First-principles data

HSE06 hybrid DFT run on Sc2As (P4/nmm) finished: elastic constant C33 = 223.3 GPa, elastic constant C44 = 60.85 GPa, Poisson's ratio (Hill average) = 0.216, longitudinal speed of sound in a polycrystal = 6.174 km/s, transverse speed of sound in a polycrystal = 3.715 km/s, elastic Debye temperature = 452.3 K
DFT (PBEsol) run on YRh2GeAs (I4mm) finished: elastic constant C33 = 237.7 GPa, elastic constant C44 = 60.73 GPa, Poisson's ratio (Hill average) = 0.314, longitudinal speed of sound in a polycrystal = 5.203 km/s, transverse speed of sound in a polycrystal = 2.712 km/s, elastic Debye temperature = 351.3 K
DFT (PBEsol) run on Rb3LaCl6 (R-3) finished: elastic constant C33 = 15.15 GPa, elastic constant C44 = 5.55 GPa, Poisson's ratio (Hill average) = 0.338, longitudinal speed of sound in a polycrystal = 2.734 km/s, transverse speed of sound in a polycrystal = 1.353 km/s, elastic Debye temperature = 135.4 K
DFT (PBEsol) run on Ti4IrCu (P4/mmm) finished: elastic constant C33 = 192.6 GPa, elastic constant C44 = 101.6 GPa, Poisson's ratio (Hill average) = 0.295, longitudinal speed of sound in a polycrystal = 5.632 km/s, transverse speed of sound in a polycrystal = 3.037 km/s, elastic Debye temperature = 409.4 K
DFT (PBEsol) run on Hg3Zn4Se7 (R3) finished: elastic constant C33 = 99.53 GPa, elastic constant C44 = 18.61 GPa, Poisson's ratio (Hill average) = 0.337, longitudinal speed of sound in a polycrystal = 3.590 km/s, transverse speed of sound in a polycrystal = 1.780 km/s, elastic Debye temperature = 203.8 K
DFT (PBEsol) run on RbMgZnBO3Br2 (R3) finished: elastic constant C33 = 29.10 GPa, elastic constant C44 = 5.96 GPa, Poisson's ratio (Hill average) = 0.330, longitudinal speed of sound in a polycrystal = 3.970 km/s, transverse speed of sound in a polycrystal = 2.000 km/s, elastic Debye temperature = 233.0 K
DFT (PBEsol) run on BaScSb (P4/nmm) finished: elastic constant C33 = 21.01 GPa, elastic constant C44 = 7.26 GPa, Drude plasma energy (mean over directions) = 1.779 eV, Drude plasma energy (in the basal plane) = 1.879 eV, resistivity times mean free path, ρλ (mean over directions) = 28.20 10⁻¹⁶ Ω m², resistivity times mean free path, ρλ (in the basal plane) = 26.84 10⁻¹⁶ Ω m²
DFT-LDA run on H2As2ZrO6 (P-3) finished: elastic constant C33 = 37.09 GPa, elastic constant C44 = 35.15 GPa, highest zone-centre vibration of the computed cell = 2204 cm⁻¹, Poisson's ratio (Hill average) = 0.176
DFT (PBEsol) run on Hf2Nb4CN5 (P3m1) finished: elastic constant C33 = 459.0 GPa, elastic constant C44 = 219.5 GPa, Poisson's ratio (Hill average) = 0.276, longitudinal speed of sound in a polycrystal = 7.118 km/s, transverse speed of sound in a polycrystal = 3.958 km/s, elastic Debye temperature = 591.5 K
DFT (PBEsol) run on YMgRh2Ge2 (P-3m1) finished: elastic constant C33 = 160.0 GPa, elastic constant C44 = 59.20 GPa, Drude plasma energy (mean over directions) = 4.829 eV, Drude plasma energy (in the basal plane) = 5.060 eV, Drude plasma energy (along c) = 4.328 eV, resistivity times mean free path, ρλ (mean over directions) = 12.76 10⁻¹⁶ Ω m²
HSE06 hybrid DFT run on Ir4Cu3 (R3) finished: elastic constant C33 = 407.7 GPa, elastic constant C44 = 96.43 GPa, Poisson's ratio (Hill average) = 0.316, longitudinal speed of sound in a polycrystal = 4.869 km/s, transverse speed of sound in a polycrystal = 2.525 km/s, elastic Debye temperature = 355.9 K
DFT (PBEsol) run on ordered Ta0.75Nb0.25N (P-6m2) finished: elastic constant C33 = 848.2 GPa, elastic constant C44 = 250.3 GPa, Poisson's ratio (Hill average) = 0.215, longitudinal speed of sound in a polycrystal = 7.160 km/s, transverse speed of sound in a polycrystal = 4.312 km/s, elastic Debye temperature = 645.5 K
DFT (PBEsol) run on GaAl6As5Sb2 (R3m) finished: elastic constant C33 = 128.9 GPa, elastic constant C44 = 31.24 GPa, Poisson's ratio (Hill average) = 0.267, Vickers hardness (empirical estimate) = 5.391 GPa, longitudinal speed of sound in a polycrystal = 5.227 km/s, transverse speed of sound in a polycrystal = 2.949 km/s
DFT (PBEsol) run on Ta2NbSi3C6 (P3m1) finished: elastic constant C33 = 383.4 GPa, elastic constant C44 = 22.59 GPa, Poisson's ratio (Hill average) = 0.359
rev-vdW-DF2 run on ordered BiOBr0.5I0.5 (P4mm) finished: elastic constant C33 = 27.78 GPa, elastic constant C44 = 15.76 GPa, Poisson's ratio (Hill average) = 0.241
DFT (PBEsol) run on YN (P63/mmc) finished: elastic constant C33 = 302.9 GPa, elastic constant C44 = 99.53 GPa, Poisson's ratio (Hill average) = 0.333
DFT (PBEsol) run on La2InCuSi2 (P-6m2) finished: elastic constant C33 = 99.24 GPa, elastic constant C44 = 53.24 GPa, Drude plasma energy (mean over directions) = 2.946 eV, Drude plasma energy (in the basal plane) = 3.413 eV, resistivity times mean free path, ρλ (mean over directions) = 19.45 10⁻¹⁶ Ω m², resistivity times mean free path, ρλ (in the basal plane) = 14.88 10⁻¹⁶ Ω m²
HISS+SOC run on KAuCl2 (P6_3/mmc) finished: elastic constant C33 = 26.98 GPa, elastic constant C44 = 0.90 GPa, Poisson's ratio (Hill average) = 0.414, longitudinal speed of sound in a polycrystal = 1.977 km/s, transverse speed of sound in a polycrystal = 0.758 km/s, elastic Debye temperature = 75.75 K
rVV10 run on NbSnPtS6 (P3m1) finished: elastic constant C33 = 39.82 GPa, elastic constant C44 = 13.52 GPa, Poisson's ratio (Hill average) = 0.253
DFT (PBEsol) run on Hf4AuC2P (P-6m2) finished: elastic constant C33 = 318.8 GPa, elastic constant C44 = 80.95 GPa, Poisson's ratio (Hill average) = 0.294, longitudinal speed of sound in a polycrystal = 4.796 km/s, transverse speed of sound in a polycrystal = 2.589 km/s, elastic Debye temperature = 345.9 K
r2SCAN meta-GGA run on CaLaZn3In (P3m1) finished: elastic constant C33 = 58.86 GPa, elastic constant C44 = 29.97 GPa, Poisson's ratio (Hill average) = 0.254, longitudinal speed of sound in a polycrystal = 3.953 km/s, transverse speed of sound in a polycrystal = 2.271 km/s, elastic Debye temperature = 261.1 K
DFT (PBEsol) run on Sc2AuAl3 (R-3m) finished: elastic constant C33 = 213.1 GPa, elastic constant C44 = 64.69 GPa, Drude plasma energy (mean over directions) = 4.620 eV, Drude plasma energy (in the basal plane) = 4.355 eV, Drude plasma energy (along c) = 5.108 eV, resistivity times mean free path, ρλ (mean over directions) = 10.40 10⁻¹⁶ Ω m²
DFT (PBEsol) run on Ti2ZrAl5 (I4/mmm) finished: elastic constant C33 = 210.2 GPa, elastic constant C44 = 103.0 GPa, Poisson's ratio (Hill average) = 0.205, longitudinal speed of sound in a polycrystal = 7.449 km/s, transverse speed of sound in a polycrystal = 4.536 km/s, elastic Debye temperature = 587.4 K
DFT (PBEsol) run on Hf2Ta2CN3 (P3m1) finished: elastic constant C33 = 588.1 GPa, elastic constant C44 = 136.4 GPa, Poisson's ratio (Hill average) = 0.262, longitudinal speed of sound in a polycrystal = 6.088 km/s, transverse speed of sound in a polycrystal = 3.455 km/s, elastic Debye temperature = 513.5 K
HSE06 hybrid DFT run on SrIr2Si2 (I4/mmm) finished: elastic constant C33 = 143.2 GPa, elastic constant C44 = 98.71 GPa, Poisson's ratio (Hill average) = 0.180, longitudinal speed of sound in a polycrystal = 5.066 km/s, transverse speed of sound in a polycrystal = 3.164 km/s, elastic Debye temperature = 398.7 K
DFT (PBEsol) run on ordered Ge0.5Si0.5S2 (I-4) finished: elastic constant C33 = 43.48 GPa, elastic constant C44 = 28.15 GPa, Poisson's ratio (Hill average) = 0.219, longitudinal speed of sound in a polycrystal = 4.038 km/s, transverse speed of sound in a polycrystal = 2.421 km/s, elastic Debye temperature = 282.1 K
DFT (PBEsol) run on Ga2Al5As2Sb5 (R3m) finished: elastic constant C33 = 113.0 GPa, elastic constant C44 = 27.99 GPa, Poisson's ratio (Hill average) = 0.265, Vickers hardness (empirical estimate) = 4.813 GPa, longitudinal speed of sound in a polycrystal = 4.698 km/s, transverse speed of sound in a polycrystal = 2.657 km/s
HSE06 hybrid DFT run on ordered CaCuP0.5As0.5 (P-6m2) finished: elastic constant C33 = 96.15 GPa, elastic constant C44 = 40.68 GPa, Poisson's ratio (Hill average) = 0.211, longitudinal speed of sound in a polycrystal = 5.553 km/s, transverse speed of sound in a polycrystal = 3.361 km/s, elastic Debye temperature = 411.9 K
rVV10 run on TiMo3Se2Te6 (P3m1) finished: elastic constant C33 = 48.76 GPa, elastic constant C44 = 11.42 GPa, Poisson's ratio (Hill average) = 0.265
DFT (PBEsol) run on SrCuAs (P6_3/mmc) finished: elastic constant C33 = 87.30 GPa, elastic constant C44 = 39.25 GPa, Poisson's ratio (Hill average) = 0.219, longitudinal speed of sound in a polycrystal = 4.662 km/s, transverse speed of sound in a polycrystal = 2.796 km/s, elastic Debye temperature = 329.9 K
DFT (PBEsol) run on CdPbTeO6 (P312) finished: elastic constant C33 = 114.5 GPa, elastic constant C44 = 27.82 GPa, Poisson's ratio (Hill average) = 0.342, longitudinal speed of sound in a polycrystal = 4.635 km/s, transverse speed of sound in a polycrystal = 2.271 km/s, elastic Debye temperature = 319.1 K
DFT (PBEsol) run on CrReNi8 (P4/m) finished: elastic constant C33 = 362.3 GPa, elastic constant C44 = 174.0 GPa, Poisson's ratio (Hill average) = 0.299, longitudinal speed of sound in a polycrystal = 6.241 km/s, transverse speed of sound in a polycrystal = 3.339 km/s, elastic Debye temperature = 503.0 K